DFT results

When I replacing Te (site 3 of 4) in Mo3S4TaTe4 (Pm, monoclinic) (1-in-8 replacement) is calculated with rev-vdW-DF2, the electronic DOS in a window of about ±0.4 eV centered on the Fermi energy is 0.248 states/eV per atom.
When CMn6N2 (P-31m, trigonal) is calculated with MACE-MPA-0 (machine-learned potential), the shear modulus (VRH average) is 87.74 GPa, the VRH-averaged elastic modulus E is 201.8 GPa, the elastic tensor component C11 is 202.7 GPa, the elastic tensor component C12 is 38.43 GPa, the elastic tensor component C13 is 42.99 GPa and the elastic tensor component C33 is 210.3 GPa.
We ran BEEF-vdW on Hf3TiZn (Cmcm, orthorhombic) and found that its electronic DOS in a window of about ±0.4 eV centered on the Fermi energy is 1.141 states/eV per atom.
When a neutral Cd vacancy (next to 4 Se) in Cd4Se3Te (Amm2) (32-atom cell) is calculated with DFT-PBEsol (remark: doubtful), the cell spin magnetic moment is 0.388 μB and the maximum site-projected spin moment is 0.037 μB.
When Ge substituting for Ta (site 2 of 2) in 6R-TaSe2 (R3m) (1 in 8) is calculated with LDA+U, the electronic DOS in a window of about ±0.4 eV centered on the Fermi energy is 0.510 states/eV per atom.
We ran DFT-r2SCAN on neutral W on the Hf site in HfNW (P3m1, trigonal) (pure-element reservoirs, 27-atom supercell) and found that its formation energy is 2.4 eV.
When a sheet of PtSSe (R-3m) (2 layers) is calculated with r2SCAN+D3(BJ), the electron affinity is 5.1 eV.
We ran DFT-r2SCAN on Mn substituting for W (site 1 of 2) in Ta3W2Mo2P7 (P3m1) (1 in 6) and found that its a is 3.263 Å, its length of lattice vector c is 22.61 Å, its average distance from the dopant site to its 6 nearest neighbors is 2.389 Å and its change in average atomic volume is -0.721 %.
We ran DFT-HSE06 on the (11-20) surface of CIrV2 (R3m, rhombohedral) (d_slab = 8.5 Å) and found that its work function φ is 4.1 eV.
When the (10-10) surface of AsIrZr (P-62m, hexagonal) (d_slab = 22.7 Å) is calculated with DFT-PBEsol, the electronic DOS in a window of about ±0.2 eV centered on the Fermi energy is 0.558 states/eV per atom.
When Al2AsIn4N5 (Cm, monoclinic) is calculated with DFT-r2SCAN, the a is 13.38 Å, the unit-cell edge length b is 3.436 Å and the length of lattice vector c is 8.332 Å.
When CaPSY (R3m, rhombohedral) is calculated with DFT-HSE06, the compression modulus is 70 GPa.